{"formula": "interstitial H in amorphous In-Zn-O with an In/Zn atomic ratio of 1/3", "case": "charge state 0, H bonded to two Zn atoms (1.74 and 1.76 Å), closest O 2.41 Å away from H", "xc": "r2SCAN meta-GGA", "remark": "a learned potential made the glass", "q_Bader(H) [e]": -0.22}
{"formula": "α-cristobalite SiO2(101) surface with 4.9 single silanol groups per nm²", "case": "surface O atom (bonded to Si, and to Hf of the adsorbate; 0.3 Å below the adsorbate-free surface's top heavy atom) beside the adsorbed product of the step O-HfCl3* + HCOOH → O-HfCl2(O2CH)* + HCl (earlier: HfCl4 binds at O-H and loses Cl as HCl), at a coverage of 0.61/nm²", "xc": "r2SCAN ΔSCF on r2SCAN+rVV10 geometries", "remark": "its lab check passed, but had no case like this; the product may have lower forms", "binding energy Eb of the oxygen 1s level with respect to the vacuum level of the surface without adsorbates (calibrated to one measured line) [eV]": 537.18, "O 1s chemical shift referenced to the substrate's own O 1s line [eV]": -0.80, "initial-state component of the O 1s binding energy shift with respect to the substrate line [eV]": -0.16, "final-state (screening) contribution to the O 1s binding energy shift from the substrate line [eV]": -0.64}